DFT results

Ru-Ir-Cu-Al compound RuIrCu2Al2 [#42]
functional: PET-OMat-S (machine-learned potential)
remark: without LO-TO splitting
top zone-centre optical mode: 369 1/cm

Cs2US4 (cesium uranium sulfide) [#139]
functional: HSE06
remark: without LO-TO splitting
top zone-centre optical mode: 373 1/cm

C10H8As3O6Ta [#5]
functional: rVV10
remark: without LO-TO splitting
top zone-centre optical mode: 3110 1/cm

BaGa2In2O7 [R32]
functional: SevenNet-l3i5 (machine-learned potential)
remark: without LO-TO splitting
top zone-centre optical mode: 852 1/cm